Within PBE+D3(BJ), ordered ReSe0.5Te1.5 [P3m1] (external pressure of 6 GPa) is found to have a density of states within about 0.2 eV of the Fermi energy of 0.682 states/eV per atom.
Ga3PAs2 [Imm2] was studied in LDA, where its hole effective mass (harmonic mean over directions) equals 0.114 m_0, its modulus of rigidity (Hill average) equals 49.31 GPa, its E_VRH equals 122.4 GPa, its Poisson's ratio from the Hill-averaged bulk and shear moduli equals 0.241 and its estimated Vickers hardness (empirical correlation) equals 7.447 GPa.
Al4Ag3Ti7 [P4mm] was studied in MACE-MPA-0 (machine-learned potential), where its minimum optical phonon frequency ω_min at the Γ point (imaginary modes negative) equals 44.87 1/cm.
Within PBEsol, TaSbSe5 [I4mm] is found to have a cell volume per atom of 45 Å³/atom.
Within PBE, CrB-type calcium monosilicide (under uniaxial strain of -3% in the [010] direction, other dimensions fixed) is found to have a density of states within about 0.2 eV of the Fermi energy of 0.418 states/eV per atom, a Fermi-surface average of v_F of 3.507 10⁵ m/s, a strain energy per atom of 7.086 meV per atom and a uniaxial stress (+ tensile, − compressive) of -3.229 GPa.
HfCdCu2O4 [P-3m1] was studied in vdW-DF, where its density of states within about 0.2 eV of the Fermi energy equals 0.432 states/eV per atom, its near-E_F spin polarization equals -0.89 % and its maximum local spin moment equals 0.159 μB.
Cu5Au3O4 [C2] was studied in SevenNet-l3i5 (machine-learned potential), where its cell volume per atom equals 14 Å³/atom.
ordered InSe0.5S0.5 [R3m] (-0.75% (0001) biaxial strain) was studied in optB88-vdW, where its minimum optical phonon frequency ω_min at the Γ point (imaginary modes negative) equals 40.96 1/cm.